DFT results

Within r²SCAN, the (33-62) twin boundary in WC-type MoP is found to have a smallest distance between two Mo atoms of 2.79 Å, a shortest Mo-P contact of 2.32 Å and a smallest distance between two P atoms of 2.57 Å. molybdenum (Mo) (Im3̄m, No. 229) (in compression along [111], other stresses relaxed) was studied in r²SCAN (remark: past the first instability in r2SCAN), where its min. Mo-Mo distance at max. stress (neighbors defined at zero strain) equals 1.91 Å and its length of the longest original Mo–Mo bond at the stress maximum equals 3.25 Å. the (112)[11̄0] symmetric tilt GB in C11b-structure MoSi₂ was studied in r²SCAN, where its smallest distance between two Mo atoms equals 3.16 Å, its shortest Mo-Si contact equals 2.44 Å and its smallest distance between two Si atoms equals 2.26 Å.